PBEsol+U+V predicts that rutile titanium dioxide in P4_2/mnm, no. 136 (element: Ti) has an average U value from linear response theory of 6.27 eV, an average metal–ligand intersite Hubbard V from linear response of 1.36 eV and a d-state share of the valence band edge calculated with PBEsol+U+V of 3 %.